First-principles data

V6C3N in R3
functional: HSE06
remark: doubtful: it includes the strain energy of another functional's geometry
heat of formation: -0.8 eV/atom

AlPSiS in P3m1
functional: rev-vdW-DF2
heat of formation: -0.6 eV/atom

Cd4SSe2Te in R3m
functional: vdW-DF-C09
remark: doubtful: it includes the strain energy of another functional's geometry
heat of formation: -0.5 eV/atom

Sc2CrCo9 in P4/mmm
functional: mBEEF
remark: doubtful: it includes the strain energy of another functional's geometry
heat of formation: 0.0 eV/atom

stannite BeCu2SnSe4
functional: PBEsol
heat of formation: -0.4 eV/atom

In8N3As4Sb in P3m1
functional: PBEsol
heat of formation: 0.1 eV/atom

Nb2Ag in Fmmm
functional: r²SCAN+rVV10
heat of formation: 0.1 eV/atom

Al2ZrO5 in Cmcm
functional: MACE-MPA-0 (machine-learned potential)
heat of formation: -3.2 eV/atom

CoNiAs in F-43m
functional: LDA
remark: doubtful: it includes the strain energy of another functional's geometry
heat of formation: -0.2 eV/atom

Cd4Zn2S3Te3 in P3m1
functional: LDA
remark: doubtful: it includes the strain energy of another functional's geometry
heat of formation: -0.5 eV/atom

TaZrC2 in C2/m
functional: PBEsol
heat of formation: -0.8 eV/atom

ordered Hf0.75Zr0.25Se2 in Pmmm
functional: PBEsol
remark: doubtful: it relaxed to a cell whose proportions differ from the given one's by over 8%
heat of formation: -1.0 eV/atom

AuNbS3 in P2_1/m
functional: MS0
remark: doubtful: it includes the strain energy of another functional's geometry
heat of formation: -0.6 eV/atom

MgBeSi2As4 in I-4
functional: PBEsol
heat of formation: -0.2 eV/atom

EuCu4Al8 in I4/mmm
functional: PBE+U
heat of formation: -0.3 eV/atom

B2 MoW in Pm-3m
functional: HSE06
heat of formation: 0.0 eV/atom